Simulation summary

Formula	Space group	Case	Functional	Remark	Result
orthorhombic TaMoN₂	No. 51	-	r²SCAN	-	average DOS within approximately ±0.2 eV of the Fermi level 0.430 states/eV per atom
In3Ga	I4/mmm	-	LDA	-	average DOS within approximately ±0.2 eV of the Fermi level 0.419 states/eV per atom
rhombohedral Ca₂Ir₃As	No. 166	-	r²SCAN	-	average DOS within approximately ±0.2 eV of the Fermi level 0.468 states/eV per atom
tetragonal VNb₂CN₂	No. 139	with the lattice vectors of TiNb₂CN₂	r²SCAN	-	average DOS within approximately ±0.2 eV of the Fermi level 0.511 states/eV per atom
tetragonal FePt₄	No. 87	-	LDA	-	average DOS within approximately ±0.2 eV of the Fermi level 1.383 states/eV per atom; spin polarization near E_F -11.61 %; largest on-site spin moment 2.959 Bohr magnetons
tetragonal Ru₂Al₃	No. 139	-	rev-vdW-DF2	-	average DOS within approximately ±0.2 eV of the Fermi level 0.271 states/eV per atom
CuCo2Al3	P4/mmm	on the lattice of AgCo2Al3	MS2	-	average DOS within approximately ±0.2 eV of the Fermi level 0.387 states/eV per atom
cubic Ba₂IrZnO₆	No. 225	-	vdW-DF-cx	not the ground state	average DOS within approximately ±0.2 eV of the Fermi level 0.433 states/eV per atom; spin polarization near E_F 29.27 %; largest on-site spin moment 1.213 Bohr magnetons
cubic Ta₃As	No. 223	with the lattice vectors of V₃As	r²SCAN	doubtful	average DOS within approximately ±0.2 eV of the Fermi level 0.319 states/eV per atom
hexagonal Mn₂N (dimanganese nitride)	No. 194	ε_biax = +2.4% in the (0001) plane	OFR2	-	average DOS within approximately ±0.2 eV of the Fermi level 0.808 states/eV per atom; E_strain 16.44 meV per atom; ⟨σ_∥⟩ (tension positive) 14.04 GPa
tetragonal Li₄Co	No. 87	-	HSE	-	average DOS within approximately ±0.2 eV of the Fermi level 0.305 states/eV per atom; spin polarization near E_F 3.06 %; largest on-site spin moment 2.232 Bohr magnetons
rhombohedral ZnSiAs₂ (zinc silicon arsenide)	No. 160	+2% (11-20) biaxial strain, out-of-plane dimension fixed	SCAN	-	average DOS within approximately ±0.2 eV of the Fermi level 0.115 states/eV per atom
rhombohedral Co₂NiAl₂	No. 160	-	r2SCAN+rVV10	-	average DOS within approximately ±0.2 eV of the Fermi level 0.796 states/eV per atom; spin polarization near E_F -55.67 %; largest on-site spin moment 1.544 Bohr magnetons
hexagonal ordered In₀.₈₇₅Al₀.₁₂₅	No. 187	-	GGA-PBEsol	-	average DOS within approximately ±0.2 eV of the Fermi level 0.451 states/eV per atom
tetragonal diplatinum silicide	-	+2.4% (100) biaxial strain, out-of-plane dimension fixed	WC	-	average DOS within approximately ±0.2 eV of the Fermi level 0.257 states/eV per atom; average electron speed at the Fermi level 10.48 10⁵ m/s
tetragonal AuZn₂Al	No. 119	with the lattice vectors of CuZn₂Al	GGA-PBEsol	-	average DOS within approximately ±0.2 eV of the Fermi level 0.334 states/eV per atom; average electron speed at the Fermi level 9.376 10⁵ m/s; Drude plasma energy ħω_p averaged over directions 8.513 eV; bare in-plane plasma frequency ω_p,ab 8.563 eV; free-carrier plasma energy in the c direction 8.411 eV; orientation-averaged ρλ product 7.689 10⁻¹⁶ Ω m²
K2PtCl6-type K₂RuBr₆	-	-	PBEsol+SOC	-	average DOS within approximately ±0.2 eV of the Fermi level 0.566 states/eV per atom; largest on-site spin moment 1.345 Bohr magnetons; maximum absolute m_orb over all atomic sites 0.235 Bohr magnetons
tetragonal ordered ZrCuGe₀.₅Si₀.₅Sb	No. 115	with the lattice vectors of Zr₂Cu₂GeSiAs₂	HSE	-	average DOS within approximately ±0.2 eV of the Fermi level 0.129 states/eV per atom
TaTiCN	Imm2	-	LDA+SOC	-	average DOS within approximately ±0.2 eV of the Fermi level 0.608 states/eV per atom; average electron speed at the Fermi level 2.285 10⁵ m/s
cubic Sc₄NO₃	No. 221	-	OFR2	-	average DOS within approximately ±0.2 eV of the Fermi level 0.319 states/eV per atom
tetragonal BaCdIn₃	No. 119	ε = +2% along [100], all other strain components zero	GGA-PBEsol	-	average DOS within approximately ±0.2 eV of the Fermi level 0.351 states/eV per atom; E_strain 2.119 meV per atom; uniaxial stress (tension positive) 1.104 GPa
cubic TiMoNiAl	No. 216	-	GGA-PBEsol	-	average DOS within approximately ±0.2 eV of the Fermi level 1.185 states/eV per atom; average electron speed at the Fermi level 2.248 10⁵ m/s; Hill shear modulus 61.00 GPa; Young's modulus (Voigt–Reuss–Hill average) 163.9 GPa; elastic stiffness constant C11 249.7 GPa; elastic stiffness constant C12 137.4 GPa
tetragonal BaAg₂Si₂	No. 139	+2% (110) biaxial strain, out-of-plane dimension fixed	r2SCAN+SOC	-	average DOS within approximately ±0.2 eV of the Fermi level 0.355 states/eV per atom; E_strain 8.606 meV per atom; ⟨σ_∥⟩ (tension positive) 2.993 GPa
hexagonal Ag₅Al	No. 189	-	LDA+SOC	-	average DOS within approximately ±0.2 eV of the Fermi level 0.283 states/eV per atom